crystal; space group; case; theory; remark; result
L12 PtNi3; Pm-3m; Ag on the Pt site (AgPt), 1-in-8 replacement; PW91; -; "N(E) within ~0.4 eV of E_F 1.476 states/eV per atom; spin polarisation near the Fermi level -60.57 %; net spin magnetization integrated over the cell 19.01 Bohr magnetons; max. atomic spin moment m_s 0.702 Bohr magnetons"
L10 NiCu; -; Pt on the Ni site (PtNi), doped with 6.25% platinum; r²SCAN+SOC; doubtful: the average over energy may be far from the value at the Fermi level itself, and can even change the other way; N(E) within ~0.4 eV of E_F 0.997 states/eV per atom
C1 Ge3; P3m1; neutral vacant C site (VC) (site 1 of 2), 32-site supercell; GGA-PBE; -; N(E) within ~0.4 eV of E_F 0.194 states/eV per atom
CdAsTe3; C2/m; -; PBE+D3(BJ); -; N(E) within ~0.4 eV of E_F 0.280 states/eV per atom
C15 CaAl2; Fd-3m; Sn on the Al site (SnAl), 1-in-16 replacement; GGA-PBEsol; -; N(E) within ~0.4 eV of E_F 0.489 states/eV per atom
Hf2Zr2CN3; R3m; -; GGA-PBEsol; -; N(E) within ~0.4 eV of E_F 0.281 states/eV per atom
Al; Fm-3m; Zn substituting for Al, 1 in 27; r²SCAN; -; N(E) within ~0.4 eV of E_F 0.337 states/eV per atom
C15 ScIr2; -; Ti on the Sc site (TiSc), 1-in-8 replacement; GGA-PBE; -; N(E) within ~0.4 eV of E_F 0.819 states/eV per atom